Computed values

compound & symmetry & case & method & remark & result & experiment \\
\hline
Al3BN4 & #215 & - & DFT (r2SCAN) & - & ρ 3.330 g/cm^3; mean nearest-neighbour (NN) spacing 1.739 Å; unit cell dimension a 4.192 Å; average of the 4 shortest interatomic distances from the Al site 1.874 Å & - \\
GaIn2B2As5 & #8 & - & DFT (r2SCAN) & - & ρ 5.578 g/cm^3; mean nearest-neighbour (NN) spacing 2.273 Å; unit cell dimension a 12.74 Å; b-axis length 3.835 Å; length of lattice vector c 9.587 Å; angle β between the conventional lattice vectors a and c 117.9 ° & - \\
MnCo4 & #87 & - & DFT (PBEsol) & doubtful & ρ 9.390 g/cm^3; mean nearest-neighbour (NN) spacing 2.437 Å; unit cell dimension a 5.468 Å; length of lattice vector c 3.438 Å; average distance between Co and its 12 nearest neighbours 2.441 Å & - \\
HAlS2 & #160 & - & DFT (PBEsol) & - & ρ 2.352 g/cm^3; mean nearest-neighbour (NN) spacing 1.813 Å; unit cell dimension a 3.543 Å; length of lattice vector c 17.95 Å; d_avg (S site to first-shell neighbours) 1.719 Å & - \\
ordered VS1.5Se0.5 & #6 & - & r2SCAN+rVV10 & - & ρ 4.189 g/cm^3; mean nearest-neighbour (NN) spacing 2.354 Å; unit cell dimension a 5.800 Å; b-axis length 3.255 Å; length of lattice vector c 5.817 Å; angle β between the conventional lattice vectors a and c 90.08 ° & - \\
Al2Rh & Pmmm & - & DFT (r2SCAN) & - & ρ 6.190 g/cm^3; mean nearest-neighbour (NN) spacing 2.600 Å; unit cell dimension a 2.965 Å; b-axis length 3.371 Å; length of lattice vector c 8.419 Å; average of the 12 shortest interatomic distances from the Rh site 2.720 Å & - \\
Au5Li & #123 & - & DFT (r2SCAN) & - & ρ 16.40 g/cm^3; mean nearest-neighbour (NN) spacing 2.797 Å; unit cell dimension a 2.858 Å; length of lattice vector c 12.30 Å; average of the 12 shortest interatomic distances from the Li site 2.776 Å & - \\
Pb3MgSeTe3 & #38 & - & hybrid DFT (HSE06) & - & ρ 7.168 g/cm^3; mean nearest-neighbour (NN) spacing 2.936 Å; unit cell dimension a 4.467 Å; b-axis length 12.43 Å; length of lattice vector c 9.242 Å; average of the 4 shortest interatomic distances from the Mg site 2.815 Å & - \\
Y3N & #167 & - & DFT (r2SCAN) & - & ρ 4.912 g/cm^3; mean nearest-neighbour (NN) spacing 2.448 Å; unit cell dimension a 6.211 Å; length of lattice vector c 17.05 Å; average of the 6 shortest interatomic distances from the N site 2.448 Å & - \\
Zr2TiSe3H3I3 & #8 & - & HSE06+D3 & - & ρ 5.917 g/cm^3; mean nearest-neighbour (NN) spacing 2.379 Å; unit cell dimension a 6.241 Å; b-axis length 10.81 Å; length of lattice vector c 7.379 Å; angle β between the conventional lattice vectors a and c 106.4 ° & - \\
BaAuO2 & #12 & - & DFT (r2SCAN) & doubtful: two programs disagree under PBEsol & ρ 8.422 g/cm^3 & - \\
Ti3PtZn2 & #164 & - & DFT (r2SCAN) & - & ρ 8.448 g/cm^3; mean nearest-neighbour (NN) spacing 2.667 Å; unit cell dimension a 4.451 Å; length of lattice vector c 5.377 Å; d_avg (Ti site to first-shell neighbours) 2.862 Å & - \\
IrPtSn4 & P4/mmm & - & DFT (r2SCAN) & - & ρ 10.85 g/cm^3; mean nearest-neighbour (NN) spacing 2.767 Å; average distance between Pt and its 8 nearest neighbours 2.794 Å; average distance between Ir and its 8 nearest neighbours 2.762 Å & - \\
Cu2CdTiS2Se2 & C2 & - & DFT (r2SCAN) & - & ρ 4.892 g/cm^3; mean nearest-neighbour (NN) spacing 2.351 Å; unit cell dimension a 12.20 Å; b-axis length 5.628 Å; length of lattice vector c 5.639 Å; angle β between the conventional lattice vectors a and c 116.8 ° & - \\
KInH2F4 & #97 & - & hybrid DFT (HSE06) & - & ρ 3.204 g/cm^3; mean nearest-neighbour (NN) spacing 1.568 Å; unit cell dimension a 5.799 Å; length of lattice vector c 7.149 Å; average of the 8 shortest interatomic distances from the In site 2.870 Å & - \\
Ca2Ge4As3P & #6 & - & rVV10 & - & ρ 4.441 g/cm^3; mean nearest-neighbour (NN) spacing 2.677 Å; unit cell dimension a 6.901 Å; b-axis length 3.989 Å; length of lattice vector c 8.812 Å; angle β between the conventional lattice vectors a and c 105.1 ° & - \\
gallium orthoniobate & #216 & uniaxial strain ∥ [110]: -0.75% & DFT (r2SCAN) & - & ρ 2.516 g/cm^3; mean nearest-neighbour (NN) spacing 1.818 Å; shortest Nb nearest-neighbour distance 1.832 Å; first-shell Nb bond distance (max.) 1.835 Å; mean transverse strain ε_trans 0.303 % & - \\
MgHg2ZnTe4 & #160 & - & hybrid DFT (HSE06) & - & ρ 6.238 g/cm^3; mean nearest-neighbour (NN) spacing 2.759 Å; unit cell dimension a 4.553 Å; length of lattice vector c 44.54 Å; average of the 4 shortest interatomic distances from the Te site 2.788 Å & - \\
LuHAt2 & #194 & - & HSE06+D3 & - & ρ 8.871 g/cm^3; mean nearest-neighbour (NN) spacing 2.732 Å; unit cell dimension a 3.987 Å; length of lattice vector c 16.20 Å; average of the 3 shortest interatomic distances from the Lu site 2.302 Å & - \\
SiS2 & Fdd2 & - & DFT (r2SCAN) & - & ρ 1.988 g/cm^3; mean nearest-neighbour (NN) spacing 2.137 Å; b-axis length 21.99 Å; average distance between Si and its 4 nearest neighbours 2.140 Å & SiS2 (orthorhombic, Ibam): density 2.04 g/cm³ \\
PNO & #81 & - & DFT (r2SCAN) & - & ρ 2.712 g/cm^3; mean nearest-neighbour (NN) spacing 1.540 Å; unit cell dimension a 4.625 Å; length of lattice vector c 6.983 Å; minimum nearest-neighbour distance for P 1.532 Å & - \\
Cd6Se3Te2S & #157 & - & hybrid DFT (HSE06) & - & ρ 5.466 g/cm^3; mean nearest-neighbour (NN) spacing 2.645 Å; unit cell dimension a 7.642 Å; length of lattice vector c 7.200 Å; average distance between Te and its 4 nearest neighbours 2.819 Å; average distance between S and its 4 nearest neighbours 2.551 Å & - \\
La3ScO & Pm-3m & - & DFT (r2SCAN) & - & ρ 5.887 g/cm^3; mean nearest-neighbour (NN) spacing 2.776 Å; unit cell dimension a 5.127 Å; average of the 12 shortest interatomic distances from the Sc site 3.625 Å & - \\
Ag4Li2InGa & #123 & - & DFT (r2SCAN) & - & ρ 7.825 g/cm^3; mean nearest-neighbour (NN) spacing 2.756 Å; unit cell dimension a 4.460 Å; length of lattice vector c 6.719 Å; average of the 12 shortest interatomic distances from the Li site 2.914 Å & - \\